Simulation summary

BaMgO2 (space group P4/nmm), at 12 GPa / SCAN0 / calculated smallest direct gap: 5.475 eV
In4Se3S (space group R3m), under biaxial strain of +1% in the (0001) plane / rVV10 / volume: 30.1 Å³ per atom
Ta2CN (space group P3m1) / MS1 / density of states within about 0.2 eV of the Fermi level: 0.567 states/eV per atom / mean Fermi velocity: 3.559 10⁵ m/s
Al5P4Sb (space group I-4), under biaxial strain of -3% in the (001) plane / PET-OMAD-S (machine-learned potential) / volume: 21.2 Å³ per atom